monoclinic TiWTe₄ (P2₁/m) by r2SCAN+rVV10 -> average volume per atom 27.3 A^3/atom
orthorhombic BaMgSe₂ (Pnma) by HSE06 -> calculated min. direct gap 2.99 eV, calculated energy gap including spin-orbit interaction 2.91 eV
Rb2La2Ti3O10 (I4/mmm), (001) surface by r2SCAN+U+rVV10 -> γ_surf 0.27 J/m²
CaMg15Ge16AsN31 (P1) by HSE06 -> calculated energy gap including spin-orbit interaction 3.06 eV